Computed values

FrSbO3 (P-1, #2), neutral vacancy on the Fr sublattice, 30-atom cell / RS-DDH / calculated maximum bandgap in the neighbourhood of the Fermi energy 4.194 eV / calculated energy gap between occupied and unoccupied states 4.194 eV / M_tot per cell 1 μB / maximum local spin moment 0.594 μB
Mg2MnSe3 (Cm, #8), neutral vacancy on the Se sublattice (next to 2 Mg and 2 Mn), 30-atom cell / r2SCAN (remark: not the ground state) / mean outward relaxation of the nearest neighbours around the defect -0.329 Å / largest host-atom relaxation distance 0.374 Å
Al6PAsSb4 (P1, #1), substitutional C on the P site, 1 in 4 / HSE06 / calculated energy gap between occupied and unoccupied states 0.000 eV
C1b MnRhSb / PBEsol / calculated energy band gap 0.00 eV